ordered Sn₀.₂₅Ge₀.₁₂₅Si₀.₆₂₅ (space group P3m1, trigonal) | HSE06 hybrid DFT | second-order elastic constant C44 41.11 GPa | VRH Poisson's ratio 0.223 | empirically estimated Vickers hardness 7.750 GPa | longitudinal sound velocity v_l (polycrystalline) 6.053 km/s | speed of sound (shear waves, polycrystal) 3.616 km/s | θ_D from the mean sound velocity 414.1 K
Y₄CdSe₇ (space group Cm, monoclinic) | DFT (PBEsol) | compression modulus 68 GPa
Rh₄VTa₃ (space group I4/mmm, tetragonal) | PET-OMat-S (machine-learned potential) | isotropic shear modulus μ (Hill approximation) 78.52 GPa | E_VRH 210.6 GPa | maximum zone-centre vibrational frequency of the computational cell 216.3 cm-1 | mixing energy relative to VRh and TaRh in the P4/mmm structure 10.96 meV/atom | VRH Poisson's ratio 0.341 | longitudinal sound velocity v_l (polycrystalline) 4.906 km/s
NiTa (space group P2₁/m, monoclinic) | PET-OMat-S (machine-learned potential) (remark: without LO-TO splitting) | maximum zone-center phonon frequency (no LO-TO splitting) 228 cm-1
ZnAl2Te4 (space group P-42m) | DFT-LDA | mean atomic volume 28.7 Å^3/atom
SnZrSi₂CGe₃ (space group Cm, monoclinic) | DFT (PBEsol) | compression modulus 81 GPa
HfZrVN2 (space group R3m) | MS0 | DOS within ~0.2 eV of E_F 0.450 states/eV per atom
Pd₇Co (space group Fm-3m, cubic) | HSE12 | mean atomic volume 14.8 Å^3/atom
PbCs₂Se₂O₈ (space group R-3m, rhombohedral), lattice parameters set to Rb₂PbSe₂O₈ values | DFT (PBEsol) | lowest optical phonon frequency at Γ (imaginary shown as negative) -33.66 cm-1 | mean clamped-ion dielectric constant 3.604 | n_∞ (orientational average) 1.899 | birefringence (n_e − n_o) -0.062
Bi₂FeBa₃O₉ (space group P-3m1, trigonal), +6.75% [11-20]/[1-100] shear strain | r2SCAN meta-GGA (remark: without LO-TO splitting) | maximum zone-center phonon frequency (no LO-TO splitting) 535 cm-1
Al₂FeMn (space group P4/mmm, tetragonal), +2% equibiaxial strain in (100) | DFT-LDA | DOS within ~0.2 eV of E_F 0.917 states/eV per atom | average v_F 2.505 10⁵ m/s | spin polarization near the Fermi level -43.84 % | maximum local spin moment 2.048 μB
Cu₅Pd (space group P-62m, hexagonal) | DFT (PBEsol) | bulk resistivity at room temperature 2.9 μΩ cm
Bi₃AuCo (space group P2₁/m, monoclinic) | DFT (PBEsol) | lowest optical phonon frequency at Γ (imaginary shown as negative) 32.77 cm-1
Ir₆CoFe₂ (space group P-31m, trigonal) | HSE06 hybrid DFT (remark: doubtful) | mean atomic volume 13.6 Å^3/atom
Bi₃Y₄Sb (space group Cmmm, orthorhombic) | HSE06 hybrid DFT | ΔE_f -1.22 eV per atom
AlCdCuSe₃ (space group Cm, monoclinic) | DFT (PBEsol) (remark: doubtful: the gap is so narrow that the bands may be inverted) | conduction-band effective mass 0.06 m_0
SnAu₂MgSSe₃ (space group Cm, monoclinic) | ωB97X | mean atomic volume 27.0 Å^3/atom
LaC (space group I4/mmm, tetragonal) | HSE03 (remark: doubtful: the average over energy may be far from the value at the Fermi level itself, and can even change the other way) | DOS within ~0.4 eV of E_F 0.322 states/eV per atom
In2GaAl3As6 (space group P-4m2) | DFT (PBEsol) | ΔE_f -0.32 eV per atom
Al₂GaInN₄ (space group P-42m, tetragonal) | PET-OMat-S (machine-learned potential) | average lattice thermal conductivity at 300 K 79.83 W m-1 K-1 | in-plane (⊥ c) lattice thermal conductivity at 300 K 86.86 W m-1 K-1 | c-axis lattice thermal conductivity at 300 K 65.77 W m-1 K-1 | direction-averaged lattice contribution to the thermal conductivity at 300 K with every element isotopically pure 81.44 W m-1 K-1
Sn₂HfC₃ (space group P3m1, trigonal) | rev-vdW-DF2 | hole eff. mass (directional harmonic avg.) 0.497 m_0
Ru3ZnGa2 (space group P4/mmm) | HSE06 hybrid DFT | second-order elastic constant C33 268.6 GPa | second-order elastic constant C44 133.2 GPa | VRH Poisson's ratio 0.330 | longitudinal sound velocity v_l (polycrystalline) 5.558 km/s | speed of sound (shear waves, polycrystal) 2.803 km/s | θ_D from the mean sound velocity 393.5 K
diplatinum silicide (space group Immm, orthorhombic), lattice parameters set to Cu₂Si values | DFT (PBEsol) | DOS within ~0.2 eV of E_F 0.583 states/eV per atom
Be₃CdS₃Se (space group Pmm2, orthorhombic), -3% [100] uniaxial strain | MACE-MPA-0 (machine-learned potential) | strain energy 5.521 meV/atom | uniaxial tensile stress (negative in compression) -3.373 GPa